1. MnPt8 in No. 139: MACE-MPA-0 (machine-learned potential) lowest q = 0 optical phonon frequency ν_opt (minus sign if imaginary) 79.98 cm⁻¹
2. ZnHg2Te3 in I212121: PBEsol+D3(BJ) DOS within ~0.4 eV of E_F 0.076 states/eV per atom
3. BaY2S2Se2 in No. 66: DFT-PBEsol (remark: without LO-TO splitting) highest optical phonon frequency at Γ 315 cm⁻¹
4. Mn5Al2 in No. 166: DFT-PBEsol (remark: doubtful) magnetic moment per atom 0.04 μB per atom
5. SiCl3 in No. 148: PET-OMAD-S+D3(BJ) (machine-learned potential) lowest q = 0 optical phonon frequency ν_opt (minus sign if imaginary) 33.10 cm⁻¹
6. Pd, biaxially strained by -0.75% in the (111) plane: GFN1-xTB (tight binding) total energy per atom referenced to zero strain 0.332 meV atom⁻¹, half-trace of the in-plane stress tensor (compression negative) -0.838 GPa
7. β-BaHfP2O8: BEEF-vdW enthalpy of formation -2.94 eV/atom
8. BaSrSe2O8 in No. 148: r2SCAN+D3(BJ) total (electronic + ionic) dielectric constant 8.9
9. AlCu in P6/mmm, +2.4% uniaxial strain along [1-100]: r2SCAN+D4 (remark: doubtful) total energy per atom referenced to zero strain 3.361 meV atom⁻¹
10. Ga3P2As in No. 119, biaxially strained by -3% in the (001) plane, cell otherwise fixed: DFT-r2SCAN lowest q = 0 optical phonon frequency ν_opt (minus sign if imaginary) 77.66 cm⁻¹
11. NiSiO3 in No. 148, [0001] axis strained uniaxially by -1.5%: rigid-ion Morse (force field) (remark: without LO-TO splitting) highest optical phonon frequency at Γ 939 cm⁻¹
12. Sn2PtS3Se3 in No. 156, 2 GPa: sX-LDA volume per atom 20.8 Å^3/atom